Simulation summary

Compound, Case, Theory, Mean Bader charge of Nd [e], Mean Bader charge of Zr [e], Mean Bader charge of O [e]
tetragonal (P42/nmc) ZrO2 with Nd on 6.25% of the cation sites and compensating vacancies on 1.56% of the O sites, "clamped to the polar phase's (001) plane at 0% biaxial strain, in its own lowest orientation, one quasi-random Zr30Nd2O63 cell", r2SCAN+rVV10, 2.22, 2.69, -1.35